Computed values

Br4CaSr (space group R-3m) / MACE-MPA-0 (machine-learned potential) / bulk modulus: 30 GPa
Br5Cl5Rb2Sn4 (space group Cm) / DFT (PBEsol) / bulk modulus: 18 GPa